First-principles data

| Compound | Space group | Method | Largest atomic moment [μB] | Magnetisation [T] | Size of the spin polarisation at Fermi level [%] | Lead of parallel spins over the best other order [meV per magnetic atom] |
|---|---|---|---|---|---|---|
| monoclinic Ti3V2O6 | C2/m | r²SCAN | 2.04 | 0.21 | 98 | -77 |